## Fe₉Ti₃O₁₆ (P-1, #2)
r2SCAN+U results
μ0M: 0.075 T

## Ca₃MgBr₆Cl₂ (C2/m, #12)
r2SCAN+rVV10 results
Bader volume averaged over Ca sites: 13.5 Å³
Bader volume averaged over Mg sites: 6.0 Å³
Bader volume averaged over Br sites: 39.0 Å³
Bader volume averaged over Cl sites: 34.7 Å³

## LiCrV2O7 (C2)
HSE06 results
computed min. direct gap: 3.18 eV

## B2 ScAl (Pm-3m)
r2SCAN results
DOS at EF: 0.36 per eV per atom

## Sr₂MgGa₄Ge₃ (P-4m2, #115)
r2SCAN results
Ga 4s PDOS per atom integrated over occupied states: 1.3
normalized first moment of the occupied Ga 4s projected density of states about EF: -6.24 eV
Ga 4p PDOS per atom integrated over occupied states: 2.3
normalized first moment of the occupied Ga 4p projected density of states about EF: -3.56 eV
Ge 4s PDOS per atom integrated over occupied states: 1.4
normalized first moment of the occupied Ge 4s projected density of states about EF: -8.61 eV

## Rb₃Au₃Sb₂ (R-3m, #166)
r2SCAN+rVV10 shifted to the HSE06 gap results
long-wavelength refractive index: 2.98
high-frequency dielectric constant: 8.86
n at 589 nm: 4.11
long-wavelength birefringence: 0.027
birefringence at 589 nm: 0.007
threshold energy for direct absorption of 1 per micrometer: 1.86 eV

## Y₂CuAuAl₆ (P4mm, #99)
r2SCAN results
real dielectric function ε1(633 nm): -0.18
Im(ε) at 633 nm: 28

## CaCoF₅ (Cm, #8)
HSE06 results
magnitude of the largest Co magnetic moment within atomic spheres: 3.14 μ_B
magnitude of the largest F magnetic moment within atomic spheres: 0.17 μ_B